Simulation summary

A C atom (bonded to 6 Ti at 2.07 to 2.12 Å; 2.9 Å from the defect's centre; 2.0 Å into the electrode from the electrode's outer plane) at interstitial H (4.0 Å into the electrode from the electrode's outer plane) in a stack of metal-insulator-metal stack (amorphous HfO2, Ti3AlC(001) electrodes) was studied in r2SCAN ΔSCF (remark: atoms' shifts narrowly missed their lab check; one small model of the interface; the stack's own moments are left out), where its C 1s XPS peak position in binding energy (EF = 0, calibrated to one measured peak) equals 282.16 eV and its C 1s core-level shift relative to the mean binding energy inside the defect-free electrode equals 0.07 eV.

Within r2SCAN+rVV10, the etch step CH3F(g) → CH3 (on 1 O) + F (on 1 Ge) (CH3F breaking its C-F bond) on bare rutile GeO2(110) (1.07 nm² cell) (remark: not checked against measurements; sensitive to the slab's thickness) is found to have a pre-reaction adsorption energy (negative = favorable) of -0.86 eV and an E(product) − E(separated reactants) of -2.03 eV.

A nearest-neighbor Si(Ga)–Vac(Ga) pair in zinc-blende GaP [F-43m] (charge -1, spin 1/2, about C1 symmetry, nucleus: Si with 4 P at 2.22 to 2.30 Å, part of the defect, 4.54 Å from the atom with the most spin) was studied in DD-PBE0 on HSE06 geometries, where its integrated spin magnetization in the atom's Voronoi volume equals 0.000 electrons.

the reaction CHCHCO* → C2H2* + CO* on Ir(100) was studied in harmonic transition-state theory on r2SCAN+rVV10//rev-vdW-DF2 (remark: the same calculation in rev-vdW-DF2 missed its lab check on barriers), where its lg(k_fwd/s⁻¹) at 200 °C equals 12.5, its lg(k_fwd/s⁻¹) at 300 °C equals 12.6, its lg(k_fwd/s⁻¹) at 400 °C equals 12.6 and its base-10 logarithm of the per-site reverse rate constant in s⁻¹ at 300 °C and unit coverages equals -2.2.